{"formula": "In8Te3Se3S2", "sg": "P3m1", "xc": "PBE+D3", "remark": "doubtful: it includes the strain energy of another functional's geometry", "heat of formation [eV atom⁻¹]": -0.44}
{"formula": "GeHfO4", "sg": "P63mc", "xc": "DFT-r2SCAN", "heat of formation [eV atom⁻¹]": -2.66}
{"formula": "wurtzite AlN", "sg": "P63mc", "experiment": "formation enthalpy = -318 kJ/mol (298.15 K)", "xc": "LAK", "remark": "doubtful: it includes the strain energy of another functional's geometry", "heat of formation [eV atom⁻¹]": -1.61}
{"formula": "ordered GaSb0.5As0.25P0.25", "sg": "P-42m", "xc": "PET-OMat-S (machine-learned potential)", "heat of formation [eV atom⁻¹]": -0.21}
{"formula": "ordered Sn0.25Si0.75C", "sg": "P-43m", "xc": "DFT (LDA)", "heat of formation [eV atom⁻¹]": 0.10}
{"formula": "ScInGa2O6", "sg": "R3", "xc": "DFT-PBEsol", "heat of formation [eV atom⁻¹]": -2.26}
{"formula": "Ru5Rh", "sg": "C2/m", "xc": "DFT-r2SCAN", "remark": "doubtful: it includes the strain energy of another functional's geometry", "heat of formation [eV atom⁻¹]": 0.09}
{"formula": "SnPtS2Se2", "sg": "Pm", "case": "sheet, 1 layer", "xc": "MACE-MPA-0+D3(BJ) (machine-learned potential)", "heat of formation [eV atom⁻¹]": -0.32}
{"formula": "h-GaTe", "experiment": "GaTe (C2/m): formation enthalpy = -78 kJ/mol (298 K, calorimetry)", "xc": "PBE+D3(BJ)", "heat of formation [eV atom⁻¹]": -0.31}
{"formula": "MgSn3O4", "sg": "Pmm2", "xc": "r2SCAN+D3(BJ)", "heat of formation [eV atom⁻¹]": -1.69}
{"formula": "ordered BiSb0.75As0.25", "sg": "R3m", "xc": "PET-OMAD-S (machine-learned potential)", "heat of formation [eV atom⁻¹]": 0.00}
{"formula": "Ti2CN", "sg": "R-3m", "xc": "DFT-r2SCAN", "heat of formation [eV atom⁻¹]": -1.54}
{"formula": "MgAl3Si8", "sg": "R-3m", "xc": "DFT-r2SCAN", "heat of formation [eV atom⁻¹]": 0.24}
{"formula": "Cu2CdSnTe2S2", "sg": "Fmm2", "xc": "r2SCAN+rVV10", "heat of formation [eV atom⁻¹]": -0.37}
{"formula": "ZnCd3Sn2O8", "sg": "Pm", "xc": "DFT-PBEsol", "heat of formation [eV atom⁻¹]": -1.40}
{"formula": "ZrTi2NbN4", "sg": "R3m", "xc": "MACE-MPA-0 (machine-learned potential)", "heat of formation [eV atom⁻¹]": -1.55}